We ran ωB97X-D3(BJ) on gaseous HfF4(CO) (name: carbonyltetrafluorohafnium) and found that its maximum F–Hf–F valence angle is 115 degrees.
We ran r²SCAN+rVV10 on the etch step (*O)(*Si)(*SiH)SiF + HF(g) + H2O(g) → (*O)(*SiH)SiF2 + *SiH + H2O(g) (HF breaking the Si-Si back bond, with H2O as the proton's relay; O inserted in one of its back bonds) on Si(100)-(2×1), with one H on each dimer atom (1.18 nm² cell) (remark: not checked against measurements) and found that its total adsorption energy of the two co-adsorbed reactants (negative for exothermic adsorption) is -0.94 eV, its ΣE(isolated products) − ΣE(isolated reactants) is -1.54 eV, its energy of the adsorbed products relative to the separated reactants is -1.88 eV and its desorption energy of the gas-phase product is 0.34 eV.
When an O atom (bonded to 2 In and 1 Ga; 2.81 Å from the defect) at an O vacancy (charge +2; the missing O was bonded to 3 In; nearest metals In at 2.6 Å, In at 2.6 Å, In at 2.7 Å, In at 3.1 Å and In at 3.5 Å) in amorphous 3:1:1 indium-gallium-zinc oxide is calculated with r2SCAN (remark: such values missed their lab check; a learned potential made the glass), the ¹⁷O NMR quadrupolar coupling parameter C_Q is -5.45 MHz and the quadrupolar asymmetry is 0.84.
We ran r²SCAN+rVV10//rev-vdW-DF2 on surface-bound HI on PtSi (011) in the b < a < c axis setting, Si-terminated (remark: the same calculation in rev-vdW-DF2 missed its lab check on binding energies; some starts fell apart, so it may be short-lived) and found that its ΔG of adsorption at 200 °C and a pressure of 10 Pa, harmonic adsorbate model is 0.72 eV, its ΔG of adsorption at 300 °C and a pressure of 10 Pa, harmonic adsorbate model is 0.92 eV and its ΔG of adsorption at 400 °C and a pressure of 10 Pa, harmonic adsorbate model is 1.12 eV.
When a defect pair of a Cl-for-C substitution and a vacant C site in 4H-SiC (both defect sites at hexagonal (h) C positions, net magnetization 1 μB in charge state +2 and 0 μB in charge state +1, with charge state +2 in a metastable structure) is calculated with HISS (remark: such barriers missed their lab check, and real ones can be far lower), the ΔE_b for electron capture, q = +2 (classical, from potential energy curves along the configuration coordinate) is 1.73 eV, the nonradiative electron capture barrier in the Marcus approximation, charge state +2 before capture is 0.95 eV, the E_b,p (classical, CC diagram, q = +1 before capture) is 1.07 eV and the Marcus-theory energy barrier to hole capture, initial charge +1 is 0.44 eV.
When a Ga atom (neighbours O at 1.86, 1.89, 1.93, 1.96 and 2.00 Å; nearest metal Ga at 2.86 Å; 3.91 Å from the defect) at interstitial H (charge +1; as a hydroxyl; nearest metals Ga at 2.2 Å, Ga at 2.3 Å, Ga at 2.6 Å, Ga at 2.9 Å and Ga at 2.9 Å) in Ga2O3 in the amorphous state is calculated with HSE06 ΔSCF on r²SCAN geometries (remark: not checked against measurements; a learned potential made the glass; includes a lasting rearrangement of the glass; without the cell's charged background, about 0.2 eV higher per unit of positive charge), the ΔBE(Ga 2p) relative to the Ga mean in the defect-free film is -0.17 eV.
We ran LAK on r²SCAN geometries on a Zn atom (bonded to 4 O; 3.64 Å from the defect) at interstitial H (charge -1; as H on metal; nearest metals Ga at 1.5 Å, Zn at 2.5 Å, In at 2.5 Å, Ga at 3.0 Å and Zn at 3.4 Å) in amorphous 1:3:2 indium-gallium-zinc oxide (remark: such values missed their lab check; a learned potential made the glass; usually not the lowest form at this charge) and found that its ⁶⁷Zn NQCC (C_Q) is 20.9 MHz.
We ran r2SCAN on a defect pair of a C-for-Si substitution and a P-for-Si substitution in β-Si3N4 (charge -1, C1 symmetry, local vibrational mode: the highest of 5, mainly a stretch of N-P) and found that its harmonic wavenumber shift Δν for ¹⁵N-for-¹⁴N substitution at one nitrogen atom 1.54 Å from the defect's phosphorus is -33.3 1/cm.
When the reaction [C6H5N]H* + MoO2Cl2 → [C6H5N]MoO2Cl* + HCl at a full inhibitor layer of aniline (bound by aniline → C6H6N* + H*; 1.4 per nm²), less one molecule per cell, on dried amorphous SiO2, with strained, exposed Si and 1.4 free OH per nm² (1.45 nm² cell, gas at 10 Pa) is calculated with transition-state theory on r²SCAN+rVV10 (remark: not checked against measurements; one patch of a glass that a learned potential made; the slab has a lower form; with estimated vibrations), the log10 of the net turnover frequency in s⁻¹ at 250 °C, neglecting competing reactions is -6.2, the log10 of the net turnover frequency in s⁻¹ at 400 °C, neglecting competing reactions is -4.9 and the log10 of the net turnover frequency in s⁻¹ at 550 °C, neglecting competing reactions is -4.0.
We ran HSE06 on a defect pair of the vacancy and an interstitial H atom in diamond-cubic Ge (Fd-3m) (spin magnetic moments of 1 and 0 μB in charge states -2 and -3, respectively) (remark: less sure for a partly filled level; such energies were too low in their lab check) and found that its classical (Franck-Condon) emission energy for radiative electron capture at charge -2 is 0.14 eV, its vertical photoionisation energy for electron release from charge state -3 is 0.25 eV, its classical (Franck-Condon) emission energy for radiative hole capture at charge -3 is 0.55 eV and its vertical valence-band-to-defect transition energy, initial charge -2 is 0.65 eV.
We ran r2SCAN on Re migration by the vacancy mechanism in alpha-Ti (P63/mmc) (path: the lowest for long-range travel within one plane, on Ti's site, paired with a vacancy of Ti) (remark: a rival form or path lies close; the same calculation in PBEsol missed its lab check) and found that its activation volume for migration (positive when the barrier increases with pressure) is -0.8 Å3, its dE_m/dε for in-plane biaxial strain, (001) plane (ε > 0 in tension) is 3 meV/%, its min. dE_m/dε over orientations (uniaxial stress ∥ [100], tensile ε > 0) is -33 meV/% and its highest change in migration barrier per unit tensile strain over all orientations, uniaxial stress along [100] is 61 meV/%.
When Zn2La (Imma) (relaxed using the r2SCAN functional, a the shortest axis and b the longest) is calculated with r²SCAN + Boltzmann transport with a constant mean free path (remark: not checked against measurements), the transverse Lorentz-force magnetoresistance Δρ/ρ (mean over three axes, B × MFP = 100 T nm) is 2.5 %, the transverse Lorentz-force magnetoresistance Δρ/ρ (mean over three axes, B × MFP = 1000 T nm) is 54 %, the orbital magnetoresistance with field parallel to current (average of three axes, B times mean free path = 100 T nm) is 1.4 % and the orbital magnetoresistance with field parallel to current (average of three axes, B times mean free path = 1000 T nm) is 30 %.